Computed values

PBEsol predicts that a substitutional strontium impurity at the uranium site (Sr_{U}) in Al2U [Fd-3m, cubic] (site fraction 1/8) (remark: doubtful) has a total magnetic moment per cell of 17.32 μ_B.